Compound	Space group	Method	Remark	Result
trigonal TiCr2SiC4	P3m1	r2SCAN meta-GGA	doubtful: the average over energy may be far from the value at the Fermi level itself, and can even change the other way	density of states N(E) averaged over approximately E_F ± 0.2 eV 0.332 states/eV per atom
trigonal InGa5PAs5	P3m1	r2SCAN meta-GGA	without LO-TO splitting	top zone-centre optical mode 362 cm⁻¹